GGA-PBE gives the (110) surface of MoRu [Pm-3m] (13.2 Å film) (remark: doubtful: the cells may differ in a second way, such as a distortion that only some of them made, so their differences needn't come from the stated change) a mean NN distance of 2.711 Å, a slab thickness d between the centres of the outermost atoms of 11.92 Å and a shortest interatomic distance of 2.695 Å.
GGA-PBEsol gives the (10-10) surface of Cd3MgZn2O6 [P31m] (10.1 Å film) an E_surf of 0.74 J m⁻².